Calculated properties

[LAK on r²SCAN geometries] a-In–Ga–Zn–O with cation ratio In:Ga:Zn = 4:1:1, O atom (bonded to 3 In and 1 Ga; 2.46 Å from the defect) at an O vacancy with one H 3.7 Å away (charge -1; as H on metal; the missing O was bonded to 4 In; the metals nearest to the vacant site are Ga at 1.7 Å, In at 1.7 Å, In at 1.8 Å, In at 3.2 Å and Zn at 3.6 Å) (remark: such values missed their lab check; a learned potential made the glass; it may ionize in a larger cell; metals trap two of the electrons, and in HSE06 such forms are almost never as stable as charge +1): quadrupole coupling C_Q of ¹⁷O = 4.24 MHz
[G0W0@ωB97X-D3(BJ)//ωB97X-D3(BJ)] gaseous InMe2(GeH3), name: (germyl)dimethylindium (remark: not checked against measurements): binding energy of occupied level 8 (counted from the highest, with levels of like energy grouped) = 24.1 eV
[ωB97X-D3(BJ)] gaseous VHEt3, name: triethylhydridovanadium: Hirshfeld charge on the V atom = 0.38 e, Hirshfeld charge on the lone H on the central V = -0.16 e, least positive Hirshfeld charge on one ethyl ligand = -0.10 e, most positive Hirshfeld charge on one ethyl ligand = -0.07 e, Hirshfeld spin population on the V atom = 1.04, Hirshfeld spin population on the lone H on the central V = -0.01
[LAK on r²SCAN geometries] a-In–Ga–Zn–O with cation ratio In:Ga:Zn = 1:2:1, O atom (bonded to 1 In and 2 Ga at 1.86 to 2.19 Å), defect-free, quenched sample 8 (remark: such values missed their lab check; a learned potential made the glass): quadrupole coupling C_Q of ¹⁷O = 4.85 MHz
[rev-vdW-DF2] clean Ir(111), band of the symmetric C-H stretch of CH3 bonded to C (the lower in wavenumber of 2 such; one mode per cell) at the reacting site before the step ZnEt* → Zn* + Et* (earlier: ZnEt2 dissociates at its bond to Et), 1.0 nm² cell (remark: such values missed their lab check in r2SCAN+rVV10): harmonic wavenumber = 2868 cm-1
[TASK on r²SCAN geometries] In-substituted CdTe (F-43m, 3.12% In occupancy on the Cd site, 4.5×10²⁰ cm⁻³), periodic array of neutral dopants, at the undoped r2SCAN+rVV10 lattice, no spin-orbit coupling (remark: not checked against measurements): calculated band gap of the undoped host = 1.981 eV
[ωB97M-V/SMD//B3LYP-D4] wet-etch step in which aqueous HF2⁻ with NH4⁺ cleaves the Ge-Ge bond of GeH(OH)2-GeH3 (cluster model of Ge), 3 further explicit waters, etchant at 1 mol/L, its parts already together, associative path (remark: this method missed its lab check): electronic energy of the product complex relative to the separated reactants = -71.6 kJ/mol
[HSE] alpha-gallium mononitride, Os at the Ga position, charge +2, spin 1/2, about Cs symmetry, nucleus: Ga with 4 N at 1.92 to 2.01 Å, 3.19 Å from the atom with the most spin (remark: the isotropic part lacks core polarization): isotropic ⁶⁹Ga hyperfine coupling a = -7.69 MHz, axial ⁶⁹Ga hyperfine coupling b (A∥ = a + 2b) = -0.42 MHz
[HISS] beta-trisilicon tetranitride in P63/m, no. 176, complex formed by a N vacancy and C at the Si position, on the N site with 3 Si neighbours at a mean 1.74 Å, net spin 1 μB at charge -2 and 0 μB at charge -3, in a metastable form at charge -2 (remark: it has rearranged away from the named sites; the same atoms are lower as another defect; such barriers missed their lab check, and real ones can be far lower): classical capture barrier from the configuration-coordinate curves (electron capture at charge -2) = 0.75 eV, Marcus capture barrier (electron capture at charge -2) = 0.20 eV, Marcus capture barrier (hole capture at charge -3) = 1.86 eV
[r²SCAN+rVV10//rev-vdW-DF2] SiHCl2* on Si-terminated C54-TiSi2(111) with 1.7 preadsorbed C6H6* per nm², 1.82 nm² cell (remark: the same calculation in rev-vdW-DF2 missed its lab check on clean surfaces): formation energy (against HCl(g), SiH4(g) and H2(g)) = -2.52 eV
[PBE0-D3(BJ)/SMD//B3LYP-D4] H3O⁺-mediated acidic hydrolysis of the Si-H bond of Si(SiH3)2(OH)-H in water (model of silicon), 3 further explicit waters, etchant at 1 mol/L, direct path with no adduct (remark: this method missed its lab check; probably too high, as the hydronium must stay beside the bond): Gibbs energy of the reactant complex relative to the separated reactants (25 °C) = 23.7 kJ/mol, Gibbs energy of the transition state relative to the separated reactants (Si-O forms, Si-H breaks and 2 H transfers, 25 °C) = 108.3 kJ/mol, Gibbs energy of the product complex relative to the separated reactants (25 °C) = -31.1 kJ/mol
[rev-vdW-DF2] α-cristobalite SiO2(101) surface with 4.9 single silanol groups per nm², band of the umbrella of CH3 bonded to Si (3 modes per cell) at the reacting site before the step O-SiMe3* + InMe3 → O-InMe2* + SiMe4 (earlier: SiMe3(NMe2) binds at O-H and loses NMe2 as HNMe2), 1.6 nm² cell (remark: not checked against measurements): infrared intensity (per cell, field normal to the surface) = 16 km/mol
[RPBE on rescaled r²SCAN geometries] added nitrogen atom in amorphous Ta50C25N25, in one cell, at the highest saddle of the easiest endless path, with nearby atoms Ta 2.01, C 2.06, Ta 2.09, Ta 2.13 Å away, without zero-point energy (remark: not checked against measurements; exchange with the host's own atoms wasn't searched, and may be easier; for H in metallic glasses such barriers are mostly above the measured ones; a learned potential made the glass): activation energy of permeation (per atom, from N2 gas) = 1.74 eV
[r²SCAN-D4//ωB97X-D3(BJ)] vapor-phase ligand metathesis of WBr5 with BCl3 giving WBr4Cl and BBrCl2 (remark: not checked against measurements; strong spin-orbit coupling is left out): reaction enthalpy at 298 K = 10.6 kJ/mol
[HSE06 on r²SCAN geometries] Hf_Ga-doped α-Ga2O3 (R-3c) at 6.25% Ga-site occupancy (2.6×10^21 cm^-3), periodic array of neutral dopants, at the undoped r2SCAN lattice, no spin-orbit coupling (remark: not checked against measurements): Fermi level above the conduction band edge = 1.804 eV
[DD-PBE0 on HSE06 geometries] tetragonal hafnium(IV) silicate (HfSiO4) in I41/amd, no. 141, complex formed by the H interstitial and F at the O position, charge +1, spin 1/2, about C1 symmetry, nucleus: Hf with 8 O at 2.11 to 2.27 Å, 4.11 Å from the atom with the most spin (remark: this charge is never the stable one): net spin on the atom (in its Voronoi cell) = 0.005 electrons